First-principles data

* ScMn2Ga4 (#139): PBEsol elastic constant C13 44.44 GPa, elastic constant C33 267.1 GPa, elastic constant C44 46.83 GPa, largest spin moment on one atom 2.108 μB, Poisson's ratio (Hill average) 0.261, longitudinal speed of sound in a polycrystal 5.394 km/s
* Hg3BiI3 (#6), -3% uniaxial strain along [010]: WC calculated band gap 0.00 eV
* cinnabar-type HgO, -0.75% biaxial strain in the (10-10) plane: HSE06+D3 (remark: doubtful) hole mass (harmonic mean over directions) 1.539 m_e
* SnPtS3Se (#6): LDA (remark: doubtful: it includes the strain energy of another functional's geometry) formation energy -0.50 eV/atom
* TiCoCu (#63): MACE-MPA-0 (machine-learned potential) (remark: without LO-TO splitting) highest zone-center phonon 237 cm-1
* Nb3TeBr7 (#156), on the lattice of Nb3TeI7: rev-vdW-DF2 calculated band gap 0.67 eV
* Pd2CoNiSb8 (#2), +0.75% biaxial strain in the (001) plane: r2SCAN longest distance from Sb to its first shell of neighbours 2.857 Å, strain normal to the (001) plane -0.490 %
* Ta9Ir (#12), on the lattice of V9Ir: PBEsol density of states within about 0.2 eV of the Fermi level 0.595 states/eV per atom
* TaTiRu2 (Pmma), +1.5% biaxial strain in the (010) plane: r2SCAN density of states within about 0.2 eV of the Fermi level 0.586 states/eV per atom, energy relative to the unstrained cell 7.482 meV/atom, mean in-plane stress, positive in tension 5.406 GPa
* ScCoBC (#6), Pm order with 100% unlike pairs: MACE-MPA-0 (machine-learned potential) shear modulus (Hill average) 87.58 GPa, Young's modulus (Hill average) 221.0 GPa, energy relative to the Pmm2 order -65.63 meV/atom, Poisson's ratio (Hill average) 0.262, longitudinal speed of sound in a polycrystal 7.493 km/s, transverse speed of sound in a polycrystal 4.256 km/s
* RuNi5 (Amm2), +3.6% biaxial strain in the (010) plane: MACE-MPA-0 (machine-learned potential) energy relative to the unstrained cell 32.79 meV/atom, mean in-plane stress, positive in tension 12.20 GPa
* MgCd2Zn3S6 (#156), P3m1 order with 14% unlike pairs: PBEsol volume 21.5 Å³/atom